DFT results

r²SCAN gives La5SbP4 (Immm) a wavenumber of the lowest-lying optical phonon at the Brillouin zone centre (negative if imaginary) of 63.54 cm⁻¹.
r²SCAN gives NbCo2Cu (Fm-3m) a wavenumber of the lowest-lying optical phonon at the Brillouin zone centre (negative if imaginary) of 212.8 cm⁻¹.
PBEsol predicts that tin(IV) selenide (I-42d) (-4.5% axial strain in the [110] direction) (remark: doubtful: it relaxed to a cell whose proportions differ from the given one's by over 8%) has a wavenumber of the lowest-lying optical phonon at the Brillouin zone centre (negative if imaginary) of 21.38 cm⁻¹.
EAM (force field) gives WPtAg (P4/nmm) (+2.4% biaxial strain in the (001) plane, other dimensions held) a wavenumber of the lowest-lying optical phonon at the Brillouin zone centre (negative if imaginary) of 37.28 cm⁻¹.
PBEsol gives ScGe2TaO8 (I-4) a wavenumber of the lowest-lying optical phonon at the Brillouin zone centre (negative if imaginary) of 136.9 cm⁻¹.
MACE-MPA-0 (machine-learned potential) gives CuIn2SnBi (P3m1) a wavenumber of the lowest-lying optical phonon at the Brillouin zone centre (negative if imaginary) of 46.36 cm⁻¹.
PET-OMAD-S (machine-learned potential) predicts that Al2GaB2P5 (Cm) (+1.5% uniaxial strain along [010]) has a wavenumber of the lowest-lying optical phonon at the Brillouin zone centre (negative if imaginary) of 99.92 cm⁻¹.
PET-MAD-S 1.6 (machine-learned potential) gives KTlPb2Br6 (R3) a wavenumber of the lowest-lying optical phonon at the Brillouin zone centre (negative if imaginary) of 29.51 cm⁻¹.
PBEsol predicts that NaLi2Sb (Fm-3m) (remark: doubtful) has a wavenumber of the lowest-lying optical phonon at the Brillouin zone centre (negative if imaginary) of 143.3 cm⁻¹.
PBEsol gives Ti2SnN (R3m) a wavenumber of the lowest-lying optical phonon at the Brillouin zone centre (negative if imaginary) of 102.6 cm⁻¹, an ab-plane electron-phonon resistivity at 300 K of 15.95 micro-ohm cm, a phonon-induced electrical resistivity in the c direction at 300 K of 62.45 micro-ohm cm, a total EPC strength λ of 0.396 and an electron mean free path λ (300 K) of 6.285 nm.
MACE-MPA-0 (machine-learned potential) gives Mo2TiSi3 (Amm2) (-1.5% uniaxial strain along [010]) a wavenumber of the lowest-lying optical phonon at the Brillouin zone centre (negative if imaginary) of 104.1 cm⁻¹.
rVV10 predicts that Ga8TeSe7 (P3m1) has a wavenumber of the lowest-lying optical phonon at the Brillouin zone centre (negative if imaginary) of 11.89 cm⁻¹.
PBEsol gives GaAl2B2Sb5 (R3m) a wavenumber of the lowest-lying optical phonon at the Brillouin zone centre (negative if imaginary) of 35.93 cm⁻¹.
PET-MAD-S 1.6 (machine-learned potential) gives Sc3HfZr2Ni6 (C2/m) (biaxial ε∥ = -1%, (001) plane) a wavenumber of the lowest-lying optical phonon at the Brillouin zone centre (negative if imaginary) of 23.74 cm⁻¹.
PBEsol gives scandium oxyorthosilicate (Cmc21) a wavenumber of the lowest-lying optical phonon at the Brillouin zone centre (negative if imaginary) of 129.9 cm⁻¹, a one-third of the trace of the high-frequency dielectric tensor of 3.983 and a mean long-wavelength refractive index of 1.996. As measured, Sc2SiO5 (monoclinic C2/c) has a refractive index of 1.86 (single crystal, greatest principal value).
MACE-MPA-0 (machine-learned potential) predicts that CsMg2Cd2P3 (R-3m) has a wavenumber of the lowest-lying optical phonon at the Brillouin zone centre (negative if imaginary) of 44.69 cm⁻¹.